Simulation summary

We ran r²SCAN+rVV10 on rescaled r²SCAN geometries on F trapped at a vacancy in cubic vanadium (space group Im$\bar{3}$m, no. 229) (remark: not checked against measurements; run without spin, though r2SCAN would give the crystal moments) and found that its log10 of the vacancy concentration per host atom required to trap 50% of the F at 100 °C is -18.2, its log10 of the vacancy concentration per host atom required to trap 50% of the F at 400 °C is -10.2 and its log10 of the vacancy concentration per host atom required to trap 50% of the F at 800 °C is -6.6.